At the RPBE level, the (201) Ta2TcB2 surface [P4/mbm, tetragonal] shows a RPBE molecular adsorption energy of N2 of -0.41 eV.

At the RPBE level, the (001) Ba32Ga12O surface [P1, triclinic] shows a RPBE molecular adsorption energy of N2 of -1.09 eV.

According to RPBE, the (10-12) Zr2Ni3Ga surface [P63/mmc, hexagonal] has a RPBE molecular adsorption energy of N2 of -0.68 eV.